Calculated properties

crystal, space group, method, remark, result
Y2Ru2BeB3, P2_1, r2SCAN meta-GGA, -, B p partial density of states at the Fermi level 0.139 per eV per atom of any kind
CsRbNi2I6, P63/mmc, r²SCAN+rVV10, -, theoretical density 5.19 g/cm3; formation energy with respect to competing phases 40 meV/atom; crystal binding energy relative to isolated atoms 2.88 eV atom⁻¹
TlDyTe4, P4/nbm, r2SCAN meta-GGA, 4f moments left out, total magnetic moment per atom 0.00 μB per atom
ThCoNi4, R-3m, r2SCAN meta-GGA, -, maximum local magnetic moment 1.69 μ_B; saturation magnetisation μ_0M_s 0.36 T; spin polarization ratio at the Fermi energy (absolute value) 52 %; min(E_non-FM) − E_FM 66 meV per magnetic atom